DFT results

* Sc2Se [P4/nmm]: r²SCAN ΔE_f -1.1 eV/atom
* Sr24HfOsW6N32 [P1]: r2SCANh ΔE_f -1.1 eV/atom
* SnGe2S5 [P4_12_12]: r2SCAN+rVV10 ΔE_f -0.4 eV/atom
* K2MgSiS4 [P4/nbm]: r2SCAN+rVV10 ΔE_f -1.3 eV/atom